formula; system; theory; remark; isotropic part of the ¹¹⁵In hyperfine tensor [MHz]; principal hyperfine parameter Aii of ¹¹⁵In (smallest in magnitude) [MHz]; intermediate-magnitude principal value of the ¹¹⁵In hyperfine tensor [MHz]; principal value of A(¹¹⁵In) with the largest magnitude [MHz]
amorphous InGaZnO4 of low density (5.53 g/cm³); "In atom (neighbours O at 2.07, 2.10, 2.11, 2.16, 2.20 and 2.48 Å; nearest metal Ga at 3.00 Å; 4.68 Å from the defect) at interstitial H (charge 0; as H on metal; nearest metals Zn at 1.8 Å, In at 2.4 Å, Zn at 2.5 Å, In at 2.9 Å and Ga at 3.2 Å)"; LAK on r²SCAN geometries; "a learned potential made the glass; the isotropic part lacks core polarization; this form is never the stable one in HSE06"; 15.3; 9.8; 10.4; 25.9